Simulation summary

Cr3WSb8 in P422, -2.4% biaxial strain in the (110) plane
functional: PET-OMat-S (machine-learned potential)
volume: 20 Å³/atom

Al5 Ir1 Ni2 Ru2 in P4mm
functional: PET-OMat-S (machine-learned potential)
remark: without LO-TO splitting
top optical phonon: 406 cm-1

As7 Ga5 In2 in R3m
functional: MACE-MPA-0+D3(BJ) (machine-learned potential)
remark: without LO-TO splitting
top optical phonon: 260 cm-1

gallium tantalate in F-43m
functional: r2SCAN
mean electron mass: 0.74 m_e

Ga7 Zr1 in Fm-3m
functional: PET-MAD-S 1.6 (machine-learned potential)
remark: without LO-TO splitting
top optical phonon: 218 cm-1

B1 gallium arsenide
functional: LDA
density of states within about 0.2 eV of the Fermi level: 0.533 states/eV per atom
mean Fermi velocity: 9.760 10⁵ m/s
energy relative to the zinc blende structure: 253.6 meV/atom

Al2 B1 N3 in Cc
functional: r2SCAN
shortest distance from N to its first shell of neighbours: 1.595 Å
longest distance from N to its first shell of neighbours: 1.909 Å

Mg2ZrSO3 in Cm
functional: PBEsol
energy of formation: -2.5 eV/atom